Computed values

Compound & Symmetry & System & Theory & Remark & Result & measured \\
\hline
Sc3GeS2 & Immm, #71 & - & r2SCAN & - & ΔH_f -1.76 eV per atom & - \\
NiIn3(10-11) slab & P-3m1, #164 & - & RPBE & relaxed again to a volume 8% larger than its try's & hydrogen adsorption energy calculated with the RPBE functional 0.17 eV & - \\
YFe2O5 & Pbam, #55 & - & r²SCANh & - & calculated smallest valence-to-conduction band separation at the same k-point 2.12 eV; calculated density 5.38 g cm⁻³; ΔE vs. competing phases 32 meV atom⁻¹ & - \\
Zn2SF2 & P42/nmc & - & r²SCAN+rVV10 & - & total magnetic moment per atom 0.00 μB per atom & - \\
zirconium oxide & P21/m, #11 & - & r2SCAN & - & incompressibility 164 GPa & ZrO2 (phase not stated): bulk modulus = 212 GPa \\
Ca2CrTiO6 & P21/c, #14 & - & r²SCAN+U & - & mean atomic volume 10.8 Å3/atom & - \\
Ba4As2Te & Cc, #9 & neutral V_Te center & r²SCAN+rVV10 & - & change in net spin moment caused by a single vacancy 0.00 μ_B & - \\
HfBe2C2 & P-3m1 & (01-11) surface & r2SCAN & - & surface energy γ 1.55 J m⁻² & - \\
Tl9GaTi3O12 & Pm & - & HSE06 & - & calculated smallest valence-to-conduction band separation at the same k-point 2.71 eV; calculated E_g (with SOC) 2.28 eV & - \\
Na2B5C2N3 & C2221, #20 & neutral V_N center, N-rich chemical potentials & r2SCAN & - & defect formation enthalpy ΔH_f 6.75 eV & - \\
Sc4GeP2Se(001) slab & P4/mmm, #123 & - & the study of adsorption in HSE06+D4 (starting from r²SCAN's structures) & on one of two sides that nearly tie & ΔE_ads(CO) at the HSE06-D4 level -0.76 eV; HSE06+D4 adsorption energy difference ΔE_H* − ΔE_CO* 0.74 eV & - \\
La2TaO5(OH) & P21/c, #14 & - & HSE06 & - & calculated band-gap energy 5.69 eV & - \\
Pd2GaSn3 & Pcca, #54 & - & r2SCAN & - & incompressibility 95 GPa & - \\
monocalcium aluminate & P21/m, #11 & Ag_i center & r²SCAN, against HSE06's band edges & - & position of the defect's donor level below E_CBM 1.50 eV; acceptor level position above E_v 5.82 eV; trap depth of the deepest defect level, relative to the nearest band edge 1.50 eV & - \\
BaHf2S4(12-2) slab & P21/m, #11 & - & r2SCAN & - & work function Φ 2.69 eV & - \\
Cs2PrTe2Br(01-12) slab & P-3m1, #164 & against: GaAs & band alignment (HSE06, as a correction to r²SCAN+rVV10) & 4f levels left out & electron injection barrier from GaAs at the most stable face (HSE06) 1.42 eV; E_v(GaAs) − E_v (HSE06, lowest-energy facet) -0.68 eV; HSE06 limiting barrier height for carriers from GaAs -0.68 eV & - \\